Si1 Ta1 (I-4m2); DFT (PBEsol); D_calc: 10.56 g/cm^3; ⟨dNN⟩: 2.518 angstrom; lattice parameter a: 4.834 angstrom; c: 2.814 angstrom; mean Ta-site bond distance (CN = 6): 2.616 angstrom